Simulation summary

Within HSE06, a 2D sheet of GeSe (biaxial in-plane strain ε = +1.5%) is found to have a CBM depth below vacuum of 3.30 eV.

Within HSE06@PBE, a 2D sheet of ZrS2 (uniaxial strain εyy = +4.8%, y in-plane and ⊥ shortest lattice vector) is found to have a CBM depth below vacuum of 4.76 eV.

A 2D sheet of Sn3PbO4 (uniaxial strain εyy = +1.6%, y in-plane and ⊥ shortest lattice vector) was studied in rSCAN (remark: doubtful), where its CBM depth below vacuum equals 2.74 eV.

Within PBE, a 2D sheet of Hf3S4Se2 is found to have a CBM depth below vacuum of 5.02 eV.

A 2D sheet of ordered W0.5Mo0.5O3 was studied in PBE (remark: doubtful), where its CBM depth below vacuum equals 6.77 eV.

A 2D sheet of Bi2Te2Se (biaxial in-plane strain ε = +1%) was studied in r²SCAN+D3(BJ), where its CBM depth below vacuum equals 4.64 eV.

Within r²SCAN+rVV10+SOC, a sheet of MoS2 is found to have a CBM depth below vacuum of 4.40 eV.

A sheet of PbO was studied in r²SCAN+D3(BJ), where its CBM depth below vacuum equals 2.22 eV.

A 2D sheet of BiSbSTe2 was studied in PBE (remark: doubtful), where its CBM depth below vacuum equals 4.14 eV.

A sheet of WSTe was studied in r2SCAN (remark: doubtful), where its CBM depth below vacuum equals 2.97 eV.

A sheet of ZrPtS2Se2 (+3% uniaxial strain in its plane, at right angles to a shortest lattice vector) was studied in PBE (remark: doubtful), where its CBM depth below vacuum equals 4.82 eV.

Within HSE06@PBE, a sheet of BiSbS3 (-1.6% biaxial strain in its plane) (remark: doubtful) is found to have a CBM depth below vacuum of 4.92 eV.

Within PBE+SOC, a 2D sheet of ordered GeS0.5Se0.5 is found to have a CBM depth below vacuum of 3.33 eV.

A 2D sheet of Bi3SbTe6 (biaxial in-plane strain ε = +0.8%) was studied in LDA, where its CBM depth below vacuum equals 4.88 eV.

A sheet of InGaSe2 was studied in r2SCAN (remark: doubtful), where its CBM depth below vacuum equals 4.29 eV.

Within PBE, a 2D sheet of ordered InTe0.5Se0.25S0.25 (uniaxial ε = +0.75% along the shortest lattice translation) (remark: doubtful) is found to have a CBM depth below vacuum of 4.33 eV.

A sheet of GaBCO was studied in PBEsol (remark: doubtful), where its CBM depth below vacuum equals 4.68 eV.

Within PBEsol, a 2D sheet of WS2 (biaxial in-plane strain ε = -2%) is found to have a CBM depth below vacuum of 3.56 eV.

A 2D sheet of MnBiSbSe4 was studied in PBEsol, where its CBM depth below vacuum equals 4.77 eV.

Within LDA, a 2D sheet of Sn2Si4As3P3 is found to have a CBM depth below vacuum of 3.98 eV.

Within PBEsol, a 2D sheet of BiInS3 (same cell size and shape as BiInSe3) (remark: doubtful) is found to have a CBM depth below vacuum of 5.23 eV.

Within PBEsol, a sheet of BiSb3Se3Te3 (+2.4% biaxial strain in its plane) (remark: doubtful) is found to have a CBM depth below vacuum of 4.76 eV.

Within HSE06, a 2D sheet of CrPS4 is found to have a CBM depth below vacuum of 4.43 eV.

Within r2SCAN, a sheet of ZnO (+1.5% biaxial strain in its plane) is found to have a CBM depth below vacuum of 3.33 eV.